## 3C-SiC in F-43m, Co on C's site, charge +1, Co relaxed off the site, like an interstitial beside a vacancy, no free-carrier scattering, 1e20 defects/cm³
PBEsol (partly with r²SCAN force constants) + T-matrix and Boltzmann transport results
remark: the same calculation in r2SCAN missed its lab check on dopants that give free carriers; the defect's scattering is probably a little low; may not be converged in the phonon mesh; from a small supercell, whose images affect the defect strongly; rough, as a distortion around the defect is nearly unstable
lattice thermal conductivity κL at 300 K for a boundary mean free path of 20 nm: 26.1 W m⁻¹ K⁻¹
lattice thermal conductivity κL at 300 K for a boundary mean free path of 100 nm: 50.7 W m⁻¹ K⁻¹
lattice thermal conductivity κL at 300 K for a boundary mean free path of 1000 nm: 77.3 W m⁻¹ K⁻¹